tetragonal AIS (AgInS$_2$) (P4$_1$2$_1$2, tetragonal), (0 0 1) surface plane | r²SCAN | surface energy: 0.40 J m⁻²